Simulation summary

[TM] CsKAg2O4 (space group C2): alloy formation enthalpy from the C2/c parent compounds CsAgO₂ and KAgO₂ = 23.29 meV atom⁻¹